Computed values

compound & space group & system & functional & remark & electron effective mass m* [m0] \\
\hline
HfZr2TiO8 & Pm & +3.6% uniaxial strain along [100], other dimensions held & PBE+U & - & 1.21 \\
PbPTe3 & P21/c & - & DFT (PBEsol) & - & 0.32 \\
GaIn$_{3}$P$_{4}$ & Cm, #8 & +1.5% biaxial strain in the (001) plane, other dimensions held & r2SCAN meta-GGA & - & 0.07 \\
Hf$_{2}$O$_{8}$SiZr & P$\bar{4}$m2, #115 & - & DFT (PBE) & - & 0.41 \\
m-zirconia & - & +2% uniaxial strain along [001] & DFT (PBEsol) & - & 1.74 \\
AlB$_{2}$GaN$_{4}$ & Amm2, #38 & +2% uniaxial strain along [001], other dimensions held & DFT (PBEsol) & - & 0.48 \\
Cd$_{4}$S$_{2}$SeTe & Cm, #8 & -3% biaxial strain in the (001) plane, other dimensions held & DFT-LDA & doubtful: the gap is so narrow that the bands may be inverted & 0.06 \\
BST50 (BaSrTi$_{2}$O$_{6}$) & I4mm, #107 & +4.5% uniaxial strain along [100], other dimensions held & GLLB-SC & - & 0.83 \\
germanium monosulfide (GeS) & - & free-standing 2D crystal & rVV10 & doubtful: it relaxed to a cell whose proportions differ from the given one's by over 8% & 0.30 \\
MgCl2 & P42/mnm & - & r2SCAN meta-GGA & - & 0.39 \\
Ge$_{2}$STe & Cm, #8 & - & DFT (PBE) & - & 0.17 \\
TiSiN2O & Cc & - & DFT (PBEsol) & doubtful & 4.54 \\